Computed values

crystal, space group, system, theory, remark, result
α-cristobalite SiO2(101) with 4.9 NH2 per nm², -, "reaction NH2* + aniline → NHPh* + NH3, 1.63 nm² cell, gas at 10 Pa", transition-state theory on r²SCAN+rVV10, "this method missed its lab check on sticking probabilities; the slab has a lower form; the surface is metastable, as it has a lower form", "Arrhenius E_a of the reaction from the adsorbed state at 250 °C 1.44 eV; base-10 logarithm of the Arrhenius A factor for reaction from the adsorbed precursor state in s⁻¹ at 250 °C 11.7; log10 of the rate constant from the adsorbed state in s⁻¹ at 250 °C -2.2; lg(k_rev/s⁻¹), T = 250 °C -1.8; lg of the reactive collision probability at the surface at 250 °C -13.2"
ZnF2(110), -, "top Zn atom (originally bonded to 5 F) carrying 2 CH3 (the surface has 2 F fewer), 1.65 nm² cell", r²SCAN+rVV10, a state may be metastable, "Bader charge on Zn 0.90 e; total ligand charge by Bader partitioning -0.83 e; outward atomic displacement of Zn 2.60 angstrom; N_b(Zn–surface), remaining 0.0"
H/Si(110) (1 H on each first-layer Si), -, "reaction Si-H* + SiHCl3 → Si-Cl* + SiH2Cl2, 1.25 nm² cell, gas at 10 Pa", transition-state theory on rev-vdW-DF2//r²SCAN+rVV10, this method missed its lab check on sticking probabilities, "Arrhenius E_a of the reaction from the adsorbed state at 250 °C 1.78 eV; log10 of the rate constant from the adsorbed state in s⁻¹ at 250 °C -5.3; lg(k_rev/s⁻¹), T = 250 °C -5.8; lg of the reactive collision probability at the surface at 250 °C -19.3"
reaction Ru(MeCp)2(g) + 24 O3(g) → Ru(s) + 12 CO2(g) + 7 H2(g) + 24 O2(g), -, -, r²SCAN+rVV10//rev-vdW-DF2, "this method missed its lab check, putting depositions too far uphill", "electronic energy change of the reaction, ΔE -89.48 eV; Gibbs reaction energy at 200 °C, all gases at 1 bar each -101.97 eV; Gibbs reaction energy at 300 °C, all gases at 1 bar each -104.41 eV; Gibbs reaction energy at 400 °C, all gases at 1 bar each -106.82 eV"
amorphous In-Ga mixed oxide with a molar In-to-Ga ratio of 2:1, -, "O atom (bonded to 2 In and 1 Ga at 1.95 to 2.25 Å), defect-free, quenched sample 2", LAK on r²SCAN geometries, such values missed their lab check; a learned potential made the glass, C_Q(¹⁷O) -5.44 MHz
gaseous MoO2Br⁻, -, "triplet, anion of: bromodioxomolybdenum", B2GP-PLYP-D3(BJ)//ωB97X-D3(BJ), "the singlet is spin-contaminated, so the true gap may differ much; a ground state's spin is unsure", electronic energy difference (singlet minus triplet) 0.10 eV
gaseous TaHF3, -, name: trifluorohydridotantalum, ωB97X-D3(BJ), -, lowest Hirshfeld spin population on a single F atom 0.02; highest fluorine atomic spin population (Hirshfeld) 0.05
amorphous In-Zn oxide (In:Zn = 1:3), -, "O atom (bonded to 2 In and 2 Zn at 2.00 to 2.29 Å), defect-free, quenched sample 3", r²SCAN with semicore states, such values missed their lab check; a learned potential made the glass, C_Q(¹⁷O) 1.76 MHz
gas-phase reaction La(OEt)3 → La(OH)(OEt)2 + C2H4, -, -, CCSD(T)//PBE0-D3(BJ), not checked against measurements, enthalpy of activation at 298 K (one step) 276.3 kJ/mol
C16 Al2Cu, -, Re-for-Cu substitution, RPBE, not checked against measurements, "relaxation volume 6.1 Å^3; rate of change of formation energy with (001) in-plane biaxial tensile strain -67 meV/%; strain coefficient of the formation energy for uniaxial stress along [100], tension positive -21 meV/%"
MoPt, "Pmma, orthorhombic", "r2SCAN structure, axes b < a < c", DFT (PBEsol), -, ballistic conductance per unit area across the (001) plane 0.506 ×10¹⁵ S/m²; ballistic conductance per unit area across the (100) plane 0.806 ×10¹⁵ S/m²; ballistic conductance per unit area across the (010) plane 0.865 ×10¹⁵ S/m²; ballistic conductance per unit area across the (110) plane 0.926 ×10¹⁵ S/m²; ballistic conductance per unit area across the (101) plane 0.724 ×10¹⁵ S/m²; ballistic conductance per unit area across the (011) plane 0.836 ×10¹⁵ S/m²
CF2O* dissociation to CF2* + O* at the (111) surface of rhodium, -, -, RPBE//rev-vdW-DF2, not checked against measurements, ΔE of reaction with adsorbates at infinite separation -0.06 eV